Co₂WGe₃ (cobalt tungsten germanide) (space group P-4m2, No. 115) | MACE-MPA-0 (machine-learned potential) | formation enthalpy: -0.07 eV atom⁻¹
Pt₂FeNi intermetallic (space group Imm2, No. 44) | r2SCAN | net spin moment: 1.16 μB per atom
IrSi₄O₁₀ (space group P4/ncc, No. 130) | LDA+U | net spin moment: 0.20 μB per atom
MnLaSiN (space group P4/nmm, No. 129), non-spin-polarized | RPA@PBEsol (remark: doubtful: it includes the strain energy of another functional's geometry) | energy referenced to the solution from a ferromagnetic initial guess: 106.1 meV per Mn atom
KLiZnO₂ (potassium lithium zinc oxide) (space group C2/m, No. 12) | PBEsol | calculated Eg: 2.32 eV
Pd3Au2Ga2 (space group C2/m) | optB88-vdW | density of states within about 0.2 eV of the Fermi energy: 0.343 states/eV per atom
ScInLi₂SSe₃ (space group P1, No. 1) | r2SCAN | average volume per atom: 25.4 Å^3/atom
Ag₁₂NiIn₃ intermetallic (space group P4/mmm, No. 123) | r2SCAN | average volume per atom: 17.7 Å^3/atom
CsBrF2 (space group P63/mmc), on the lattice of CsIF2 | HSE06 | incompressibility: 9 GPa
Pt₅Ni₃ intermetallic (space group R-3m, No. 166) | PBEsol | net spin moment: 0.44 μB per atom
Ta₃W₄ intermetallic (space group I4/mmm, No. 139) | HSE06 | average volume per atom: 16.6 Å^3/atom
Al₅InAs₄P₂ (space group P3m1, No. 156), pressure: 2 GPa | HSE06 | volume strain εV: -2.435 %
V₇Pd₉ intermetallic (space group I4/mmm, No. 139) | MACE-MPA-0 (machine-learned potential) | elastic stiffness coefficient c44: 104.8 GPa | Poisson's ratio from the Hill-averaged bulk and shear moduli: 0.302 | longitudinal wave velocity of the polycrystalline aggregate: 5.372 km s⁻¹ | vt (polycrystal): 2.860 km s⁻¹ | θD from elastic constants: 391.1 K
FePtPdNi intermetallic (space group P2/m, No. 10) | WC | net spin moment: 1.09 μB per atom
Nb2VSiGe5 (space group C2) | r2SCAN | incompressibility: 156 GPa
CaMn₂P₂ (calcium manganese phosphide) (space group I4/mmm, No. 139), +0.5% equibiaxial strain in (001) | MACE-MPA-0 (machine-learned potential) | average volume per atom: 14.9 Å^3/atom